Simulation summary

When trigonal ordered Mg₀.₅Cd₀.₅S (P3m1, No. 156) (+1% axial strain in the [11̄00] direction) is calculated with PBE, the lattice constant a is 4.149 Å, the lattice constant c is 6.657 Å, the density is 3.385 g/cm³, the mean distance to the nearest neighbour is 2.495 Å, the shortest distance from Cd to its first shell of neighbours is 2.551 Å and the longest distance from Cd to its first shell of neighbours is 2.570 Å. When a 2D sheet of ordered In₀.₅Ga₀.₅S₀.₅Se₀.₅ is calculated with r2SCAN, the lattice constant a is 3.804 Å, the lattice constant b is 19.85 Å, the mean distance to the nearest neighbour is 2.449 Å, the height between the outermost atoms is 5.169 Å, the shortest distance from S to its first shell of neighbours is 2.355 Å and the longest distance from S to its first shell of neighbours is 2.558 Å.